Simulation summary

Calculations on NaTaF6 [R-3m] with HSE06 yield a formation energy of -3.20 eV per atom.
With PBEsol, we obtain for W<sub>2</sub>IrPt [Pmmm, no. 47] (remark: without LO-TO splitting) a highest zone-center phonon of 202 cm⁻¹.